First-principles data

CaMg28HgCr2O32 [Fmmm, no. 69]
functional: HSE06
calculated band gap: 1.99 eV

rock-salt BaO
functional: r2SCAN0
calculated band gap: 4.23 eV
experiment: band gap 3.8 eV (cubic, 300 K)

Pd4CuGaP [P4/mmm, no. 123]
functional: r2SCAN
calculated band gap: 0.00 eV

Sr2ZnN2 [I4/mmm, no. 139]
functional: HSE06
calculated band gap: 1.67 eV

ordered PbHf0.5Ti0.5O3 [I4mm, no. 107]
functional: G0W0 with spin-orbit coupling
calculated band gap: 3.33 eV

Y2MoTe3O12 [Pnma]
functional: r2SCAN+rVV10
calculated band gap: 3.18 eV

BaAu2Bi4 [P4_2/mnm, no. 136]
functional: r2SCAN+rVV10
calculated band gap: 0.00 eV

Sr3Er2O5Cl2 [I4/mmm, no. 139]
functional: HSE06
remark: 4f levels left out
calculated band gap: 4.87 eV

BaMg8Zn15S24 [P1]
functional: r2SCANh
calculated band gap: 3.74 eV

Sr3Sc2O6 [I4/mmm, no. 139], start: r²SCAN
functional: GW (G0W0@r2SCAN)
calculated band gap: 4.67 eV

chalcopyrite LiGaTe2
functional: an optimally tuned hybrid with spin-orbit coupling
calculated band gap: 2.60 eV
experiment: band gap 2.31 eV (chalcopyrite)

Sm3ErO6 [Ia-3, no. 206]
functional: HSE06
remark: 4f levels left out
calculated band gap: 5.09 eV

Cd7Be8SnO16 [I-4, no. 82], spin polarisation off
functional: r2SCANh
calculated band gap: 1.23 eV

RbSbSe2 [C2/c, no. 15]
functional: r2SCANh
calculated band gap: 2.18 eV

KCu2Se2 [I4/mmm, no. 139]
functional: r2SCAN
calculated band gap: 0.00 eV

ordered Ba0.875Sr0.125TiO3 [I4mm, no. 107], start: r²SCAN
functional: GW (G0W0@r2SCAN)
calculated band gap: 3.54 eV

K6Si2O7 [P2_1/c, no. 14]
functional: evGW0
calculated band gap: 7.07 eV

LaP7 [P2_1/c, no. 14], start: r²SCAN
functional: GW (G0W0@r2SCAN)
calculated band gap: 1.44 eV

Ga14AlCrO24 [P1, no. 1]
functional: HSE06
calculated band gap: 3.79 eV

Ti7WAl24 [P4/mmm, no. 123]
functional: r2SCAN
calculated band gap: 0.00 eV

DyCu4Al [P-6m2]
functional: r2SCAN
remark: 4f levels left out
calculated band gap: 0.00 eV

Ba2ZnGe2OS6 [P-42_1m, no. 113]
functional: HSE06
calculated band gap: 3.36 eV

CsNd2CuS4 [Cmcm]
functional: HSE06
remark: 4f levels left out
calculated band gap: 1.89 eV

Cs2Mg2Te3 [C2/m, no. 12]
functional: DD-RSH-CAM with spin-orbit coupling
calculated band gap: 3.22 eV

La3ScO6 [R-3]
functional: HSE06
calculated band gap: 5.67 eV

Y4Al2O9 [P2_1/c, no. 14]
functional: PBE0
calculated band gap: 6.77 eV

W3Ru5B2 [P2/m, no. 10], spin polarisation off
functional: r2SCAN
calculated band gap: 0.00 eV

Mg2GeO4 [Imma, no. 74]
functional: HSE06
calculated band gap: 4.93 eV
experiment: Mg2GeO4 (spinel, Fd-3m): optical gap 5.1 eV (film, spectroscopic ellipsometry)

HgZn2Te3 [Cc, no. 9], start: HSE06
functional: G0W0@HSE06 with spin-orbit coupling
calculated band gap: 1.52 eV

KZn(HPO4)(H2PO4)·H2O [P-1, no. 2]
functional: HSE06
calculated band gap: 6.58 eV

Mg2AsN3 [Imm2]
functional: HSE06
calculated band gap: 2.50 eV

SiSe2 [Fdd2, no. 43]
functional: HSE06
calculated band gap: 3.13 eV
experiment: SiSe2 (phase not stated): band gap 2.4 eV